First-principles data

Crystal & System & Functional & Remark & Equilibrium defect charge state across the full band gap of SnO [e] \\
\hline
O vacancy near the a-Al$_2$O$_3$/SnO(001) interface & 3.8 Å into the amorphous Al2O3 from interface 2, at a site bonded to 3 Al & HSE06+D3(BJ) & one site in one model; shallow levels aren't counted & 0.00 \\